[PBEsol ΔSCF on r2SCAN+rVV10 geometries] clean (111) surface of copper, surface Cu atom (bonded to 9 Cu, and to O of the adsorbate; 0.1 Å above the adsorbate-free surface's top heavy atom) beside intact adsorbed MeCHO, coverage 1.14 per nm²: BE(Cu 2p3/2) relative to the Fermi edge with single-line experimental calibration = 932.45 eV, Cu 2p3/2 BE shift from the substrate signal = -0.36 eV